Simulation summary

Formula  Symmetry  Case  Functional  Remark  Result
polar dissociation of an isolated LaCl₂(NiPr₂) molecule to LaCl(NiPr₂)⁺ and Cl⁻ by electron impact  -  -  PBE0-D3(BJ)//ωB97X-D3(BJ)  not checked against measurements  thermodynamic threshold (T = 0 K) 6.64 eV
hexagonal Ti  #194  free-standing 3.01 nm thick (0001) film, 13 atomic layers, 300 K, current along [11-20], by projection on atomic spheres  r2SCAN  magnetic here, unlike the bulk, perhaps spuriously; functionals differ widely on its moments  relative contribution of atomic layer 13 from the top to the ballistic conductance 7.4 %
the gas-phase oxidative addition RhH(CO)3 + N2H4 → RhH(NH2)2(CO)3  -  -  ωB97X-D3(BJ)  spin-contaminated  entropy of activation at 298 K and 1 bar (singlet pathway, from separated reactants) -124.0 J/(mol K); zero-point energy of the singlet transition state relative to the separated reactants -9.5 kJ mol⁻¹
SiO₂/4H-SiC stack with (0001) and (000-1) interfaces  -  C atom (bonded to 1 C at 1.56 Å and 3 Si at 1.91 to 1.94 Å; 1.7 Å from the defect's centre; 6.3 Å into the 4H-SiC from the interface at the Si face (0001) of 4H-SiC) at a Si vacancy (charge +1; spin moment 1 μB; 5.8 Å into the 4H-SiC from the interface at the Si face (0001) of 4H-SiC) in a stack  r2SCAN ΔSCF on HSE06 geometries  atoms' shifts narrowly missed their lab check; one small model of the interface; the mean of any spin-split line; atoms move off their sites  C 1s core-level shift relative to the mean binding energy inside defect-free 4H-SiC 1.03 eV
fourth transition state in the aqueous cleavage of the Si-C bond of SiF3-CH2SiH3 (a cluster model of SiC or SiCO) by NH2O⁻  -  3 further explicit waters, etchant at 1 mol/L, associative path; at this point: H transfer  ωB97M-V/SMD//B3LYP-D4  -  Wiberg bond order (WBO) of the silicon–carbon bond to the leaving group 0.66; intrinsic atomic orbital (IAO) charge on the Si center 1.80 e; leaving-carbon IAO charge -1.11 e
cubic Ni₃Si  #221  point defect Ge_Ni  RPBE on r2SCAN geometries  not checked against measurements  heat of solution of germanium (references: bulk Ge and bulk Ni) 0.67 eV
distorted form of the adsorbate-free c-TaN(100) surface  -  C atom (bonded to 3 H and N; C-N 1.45 Å) of intact adsorbed Sn(NMe2)4, coverage 0.65 per nm²  r2SCAN+rVV10  the thin slab distorts; the surface is metastable, as it has a lower form; at best metastable, as a reacted form is lower  C-H bond length (min) 1.09 Å; longest C–H bond length 1.10 Å; height z (z = 0 at the top heavy atom of the adsorbate-free surface) 5.6 Å
non-crystalline In-Ga oxide of metal composition In:Ga = 1:1  -  O atom (bonded to 1 In and 2 Ga; 2.65 Å from the defect) at an O vacancy holding one H (charge -1; as H on metal; the missing O was bonded to 3 In and 1 Ga; nearest metals In at 1.6 Å, Ga at 1.7 Å, In at 2.4 Å, In at 2.4 Å and Ga at 3.6 Å)  LAK on r2SCAN geometries  such values missed their lab check; a learned potential made the glass; metals trap two of the electrons, and in HSE06 such forms are almost never as stable as charge +1  ¹⁷O NMR quadrupolar coupling parameter C_Q 4.72 MHz